First-principles data

[r2SCAN+D3(BJ)+SOC] MoTiS3Te (space group No. 156), at 4 GPa: total magnetic moment per atom = 0.12 μB per atom
[WC] NiFe5 (space group No. 123), +3% uniaxial strain along [001] (remark: not the ground state): total magnetic moment per atom = 2.13 μB per atom
[DFT (r2SCAN)] MnPd2PtO6 (space group Cmmm), +0.75% biaxial strain in the (001) plane: total magnetic moment per atom = 0.45 μB per atom
[DFT (r2SCAN)] Co6GdLaB4 (space group No. 191): total magnetic moment per atom = 0.75 μB per atom
[PBEsol+SOC] MnMo2S2Se4 (space group No. 156) (remark: not the ground state): total magnetic moment per atom = 0.23 μB per atom
[DFT (PBEsol)] YMoO3 (space group Pnma), +2.4% uniaxial strain along [001], other dimensions held (remark: not the ground state): total magnetic moment per atom = 0.15 μB per atom
[DFT (r2SCAN)] SnGdN (space group No. 129): total magnetic moment per atom = 2.18 μB per atom
[hybrid DFT (HSE06)] Mo2MgSe4 (space group No. 227) (remark: not the ground state): total magnetic moment per atom = 0.86 μB per atom
[LDA (VWN)] MnTe2 (space group P63/mmc) (remark: not the ground state): total magnetic moment per atom = 0.97 μB per atom
[hybrid DFT (HSE06)] Fe2PbO4 (space group Fd-3m) (remark: not the ground state): total magnetic moment per atom = 1.43 μB per atom
[DFT-LDA] TiRhNi2 (space group I4/mmm), on the lattice of TiRhCu2: total magnetic moment per atom = 0.18 μB per atom
[DFT (r2SCAN)] Mn3Al2Hf (space group No. 123), +5.4% shear strain between [100] and [001]: total magnetic moment per atom = 1.52 μB per atom
[hybrid DFT (HSE06)] MnCd2S3 (space group No. 186), +2% biaxial strain in the (11-20) plane (remark: not the ground state): total magnetic moment per atom = 0.83 μB per atom
[AM05] MnZn2CoSe4 (space group P-42m): total magnetic moment per atom = 0.94 μB per atom
[DFT (PBEsol)] AlMn2AgO4 (space group No. 121) (remark: not the ground state): total magnetic moment per atom = 1.25 μB per atom
[AM05] InRuBa2O6 (space group No. 225), +1.5% biaxial strain in the (111) plane (remark: not the ground state): total magnetic moment per atom = 0.30 μB per atom